Simulation summary

Q: What does revTPSS give for Ti₂PdTe₃Se₃ [R3] (remark: doubtful: the gap is so narrow that the bands may be crossed or inverted)?
A: The theoretical direct gap Eg,dir is 0.458 eV.

Task: estimate the SOGGA11 result for intermetallic Ca₄AuCu [I422].
Answer: V/N 31.9 Å^3/atom

Q: What does WC give for BaPdSbO₆ [P312]?
A: The theoretical energy gap is 0.00 eV.

Q: What does DFT (PBEsol) give for Hf₃NbCN₃ [Pmm2]?
A: The polycrystalline shear modulus in the Voigt-Reuss-Hill approximation is 177.6 GPa, the Young's modulus E in the Hill approximation is 440.5 GPa, the polycrystalline Poisson's ratio ν (Hill average) is 0.241, the longitudinal wave velocity of the polycrystalline aggregate is 6.461 km s⁻¹, the aggregate shear-wave velocity VS is 3.776 km s⁻¹ and the Debye temperature ΘD from the average sound velocity is 554.4 K.

Q: What does r²SCANh give for Ba4Zr3PbO12 [Im-3m] (+0.8% uniaxial strain along [111])?
A: The theoretical energy gap is 3.72 eV.

Q: What does hybrid DFT (HSE06) give for HfZr3Ni2 [P4mm]?
A: The theoretical energy gap is 0.00 eV.

Task: estimate the PBEsol+DMFT result for MoCl3 [R-3c].
Answer: long-time d-shell moment in the paramagnet (maximum over sites) 2.793 Bohr magnetons and max. instantaneous d moment 2.989 Bohr magnetons

Task: estimate the MACE-MPA-0 (machine-learned potential) result for Li₂CdGeSe₂S₂ [P1] (remark: without LO-TO splitting).
Answer: highest Γ-point phonon frequency 350 cm⁻¹

Task: estimate the vdW-DF result for the magnesium hafnium nitride MgHf₃N [Pm-3m].
Answer: formation energy per atom -0.70 eV atom⁻¹

Q: What does SevenNet-l3i5 (machine-learned potential) give for intermetallic MgHfAg₄ [Cmmm] (under 6 GPa pressure) (remark: without LO-TO splitting)?
A: The highest Γ-point phonon frequency is 241 cm⁻¹.

Q: What does DFT (r2SCAN) give for intermetallic PdSnBi₂ [Cmmm] (remark: without LO-TO splitting)?
A: The highest Γ-point phonon frequency is 160 cm⁻¹.

Task: estimate the DFT (PBEsol) result for Ni2In-type calcium hydride (unrelaxed symmetry: Cmcm).
Answer: formation energy per atom -0.58 eV atom⁻¹
In the lab, CaH2 (Pnma) shows a formation enthalpy of -186.2 kJ/mol (298 K).